{"compound": "TlCaSbCl6", "space_group": "P312", "method": "PET-OMat-S (machine-learned potential)", "min. optical phonon freq. at Γ (imag. as negative) [cm⁻¹]": 29.71}
{"compound": "K3MoTe4", "space_group": "I-43m", "method": "LAK", "computed bandgap energy [eV]": 0.00}
{"compound": "Mg5In", "space_group": "Amm2", "method": "HSE06", "D(E) averaged from about 0.2 eV below to about 0.2 eV above E_F [states/eV per atom]": 0.366}
{"compound": "Ni2AuIn", "space_group": "Fm-3m", "method": "PBEsol+DMFT", "maximum long-time d-shell magnetic moment in the paramagnetic phase [μB]": 0.097, "highest instantaneous on-site magnetic moment of the d electrons [μB]": 0.966, "QP mass enhancement": 1.504}
{"compound": "Cu2NBr", "space_group": "P-6m2", "method": "PBEsol", "V/N [Å3/atom]": 15.8}
{"compound": "AgPd2Zn", "space_group": "Fm-3m", "method": "HSE06", "V/N [Å3/atom]": 15.3}
{"compound": "PbHgSn2SeS3", "space_group": "Cm", "method": "MGGAC", "remark": "doubtful: the gap is so narrow that the bands may be inverted", "m_h* (harmonic average over directions) [m_e]": 0.359}
{"compound": "ordered IrIn0.2Al0.8", "space_group": "P4/mmm", "method": "PET-OMAD-S (machine-learned potential)", "bulk modulus [GPa]": 212}
{"compound": "Mn3Co4Ga", "space_group": "Cmmm", "method": "MACE-MPA-0 (machine-learned potential)", "V/N [Å3/atom]": 11.9}
{"compound": "Cd6S2SeTe3", "space_group": "Cm", "system": "ε_biax = -2% in the (001) plane", "method": "PBEsol", "V/N [Å3/atom]": 29.4}
{"compound": "Na2TlAsO4", "space_group": "I-42m", "method": "LAK", "V/N [Å3/atom]": 15.7}
{"compound": "Fe2ZnAl", "space_group": "I4/mmm", "system": "AFM stacking of FM (110) layers", "method": "HSE12", "D(E) averaged from about 0.4 eV below to about 0.4 eV above E_F [states/eV per atom]": 0.374, "DOS spin polarization near E_F [%]": 32.91, "largest on-site spin moment [μB]": 3.229}
{"compound": "CoNi", "space_group": "Pm-3m", "method": "PBEsol", "V/N [Å3/atom]": 10.5}
{"compound": "B8 BeTe", "method": "PET-OMAD-S (machine-learned potential)", "V/N [Å3/atom]": 18.7}
{"compound": "CaY3In8", "space_group": "R3m", "method": "r2SCAN", "D(E) averaged from about 0.4 eV below to about 0.4 eV above E_F [states/eV per atom]": 0.506}
{"compound": "K2PbF2I4", "space_group": "I4/mmm", "method": "r2SCAN", "computed min. direct gap [eV]": 0.505}
{"compound": "ScAsO4", "space_group": "P21/c", "method": "SevenNet-l3i5 (machine-learned potential)", "V/N [Å3/atom]": 10.7}
{"compound": "YTaN2O", "space_group": "P4mm", "system": "at 2.5 GPa", "method": "r2SCAN", "conduction-band effective mass [m_e]": 0.25}
{"compound": "NbMo3CN3", "space_group": "P3m1", "method": "LDA", "D(E) averaged from about 0.2 eV below to about 0.2 eV above E_F [states/eV per atom]": 0.346}
{"compound": "TiSn2NbSe8", "space_group": "P3m1", "method": "LDA", "computed bandgap energy [eV]": 0.00}
{"compound": "BaAs", "space_group": "P63/mmc", "method": "MACE-MPA-0 (machine-learned potential)", "ΔH_f [eV per atom]": -1.01}
{"compound": "Ge2Sb2Se5", "space_group": "P-3m1", "system": "-0.5% uniaxial strain along [1-100]", "method": "rev-vdW-DF2", "V/N [Å3/atom]": 25.2}
{"compound": "NiZnC4N4", "space_group": "P42/mcm", "system": "at p = 3 GPa", "method": "HSE06", "computed min. direct gap [eV]": 5.295}
{"compound": "W2Co3Cu", "space_group": "R-3m", "method": "HSE12", "computed bandgap energy [eV]": 0.00}